We ran ωB97X-D3(BJ) on gaseous WSF (name: fluorosulfidotungsten) and found that its d(W–S) is 2.109 Å, its d(W–F) is 1.891 Å and its F–W–S interatomic angle is 147 degrees.